First-principles data

At the rev-vdW-DF2 level, cobalt gold arsenide (CoAuAs4) (C2/m) shows a mean distance from the As site to its first shell of neighbours of 2.725 Å.
At the PET-OMAD-S (machine-learned potential) level, hafnium nickel silicide (HfNi2Si2) (I4/mmm) shows a volume of 13 Å³/atom.
At the PET-OMat-S (machine-learned potential) level, Al2In2AsSb3 (Imm2) shows an energy of formation of 0.0 eV/atom.
At the TPSS level, MnCdSSe (P3m1) (spin-paired calculation) (remark: doubtful: it includes the strain energy of another functional's geometry) shows an energy relative to the ferromagnetic start of 1921 meV per Mn atom.
According to PBE, a 2D slab of platinum sulfide (PtS2) (remark: doubtful) has a hole mass (harmonic mean over directions) of 0.780 m_e.
At the LAK level, hafnium titanium boride (HfTiB2) (Pmc2_1) (biaxially strained by -4.5% in the (001) plane, cell otherwise fixed) shows a density of states within about 0.2 eV of the Fermi level of 0.388 states/eV per atom.
At the HSE06@PBE level, a 2D slab of PtZrSe2Te2 shows a calculated smallest direct gap of 1.048 eV.
According to PBEsol, lutetium yttrium aluminum oxide (LuYAl2O6) (Imm2) has a bulk modulus of 200 GPa.